Simulation summary

LiZrPd6 (P4/mmm); r²SCAN; magnetic moment 0.0 Bohr magnetons per atom
Hf8C4N (R-3m), dilute Yb solute; r²SCAN; ΔH_sol(Yb) 0.91 eV; ytterbium solution energy E_sol at saturation 0.91 eV; Yb impurity relaxation volume Ω_rel 5.0 Å^3